Simulation summary

Calculations on a (0001) film of Li3Bi (about 8 Å thick, with Na for the outermost Li) with PBEsol+D3(BJ) yield a CBM depth below vacuum of 1.81 eV. With r2SCAN0, we obtain for tetragonal BaSrTe2 (P4/mmm) a calculated electronic band gap of 3.24 eV. With PET-OMAD-S (machine-learned potential), we obtain for YNb2V4Sn6 (C222) a compression modulus of 123 GPa. With PBEsol, we obtain for hexagonal Ag4B3C (P-6m2) a volume per atom of 12.4 Å3/atom. With PBE, we obtain for the (001) surface of scheelite-type CaMoO4 (I41/a) (11.3 Å film) a CBM depth below vacuum of 3.95 eV. Calculations on substitutional S on the N site (SN) (next to 3 Hf and 3 Zr) in trigonal HfZr2CN2 (P3m1) (12.5% S) with PBEsol yield a density of states within about 0.4 eV of the Fermi energy of 0.277 states/eV per atom. With rVV10, we obtain for an isolated sheet of monoclinic Hf2ZrS2Se4 (Cm) (1 layer) a formation energy of -1.33 eV per atom. Calculations on substitutional Cu on the Cr site (CuCr) in hexagonal TiCrP (P-62m) (1 in 9) with PBEsol yield an energy of substitution of 0.90 eV. With r2SCAN+D3(BJ), we obtain for an isolated sheet of monoclinic LiAuI4 (P21/c) (2 layers) a cleaving energy of 0.26 J m-2. With revPBE, we obtain for a (100) thin film of Pt3Au2Cu (about 9 Å thick (on the ordered crystal's own axes), with Ag for the outermost Au) (remark: doubtful) a density of states within about 0.2 eV of the Fermi energy of 0.610 states/eV per atom. With HSE06@PBE, we obtain for the (11-20) facet of rhombohedral MgZnO2 (R3m) (6.5 Å film) a calculated electronic band gap of 3.79 eV. When Mg0.5Zn0.5O (alloy) is measured, the band gap is 4.5 eV (film, metastable solid solution). Calculations on rhombohedral BaSrTi2O6 (R3m) with PBEsol (remark: doubtful: the cell and its end members may not have kept one structure) yield an enthalpy of mixing ΔH_mix from the R3m end members BaTiO3 and SrTiO3 of 6.455 meV atom⁻¹. Calculations on Cd4HgSe5 (Imm2) with Stillinger-Weber (force field) yield a compression modulus of 53 GPa. With HSE06@PBE, we obtain for a sheet of CdTeMoO6 (P-421m) (1 layer) a CBM depth below vacuum of 4.22 eV. Calculations on a (11-20) thin film of AlCu (about 10 Å thick, with Sn for the outermost Al) with PBE yield a WF of 4.22 eV. With PBEsol, we obtain for MgZnAl4O8 (F-43m) a volume per atom of 9.5 Å3/atom. With revPBE, we obtain for the (111) surface of L12 LaPb3 (Pm-3m) (8.6 Å film) a surface energy of 0.41 J m-2. With PBE, we obtain for substitutional Cd on the Al site (CdAl) in rhombohedral YAlO3 (R-3c) (1 in 8) a total spin magnetic moment of the cell of 0.999 μB and a maximum site-projected spin moment of 0.089 μB. With LDA, we obtain for orthorhombic WRuIr2O8 (Cmmm) a density of states within about 0.4 eV of the Fermi energy of 0.404 states/eV per atom. With PBEsol, we obtain for the (11-20) facet of trigonal CaAl2Si2 (P-3m1) (8.3 Å film) a mean nearest-neighbour distance of 2.567 Å, a film thickness (nucleus to nucleus) of 6.527 Å and a shortest nearest-neighbor distance of 2.447 Å. Calculations on the (10-10) facet of Si-XII (6.1 Å film, hydrogen-capped) with PBE yield a CBM depth below vacuum of 3.58 eV. Calculations on D022-TiGa3 (I4/mmm) with SevenNet-l3i5 (machine-learned potential) yield a formation energy of -0.39 eV per atom. With optB88-vdW, we obtain for Pd substituting for Ru in B2 ZrRu (Pm-3m) (1 in 16) a density of states within about 0.4 eV of the Fermi energy of 0.442 states/eV per atom. With LDA, we obtain for the (10-10) facet of hexagonal NbSiC2 (P63mc) (11.0 Å film) a surface energy of 1.72 J m-2.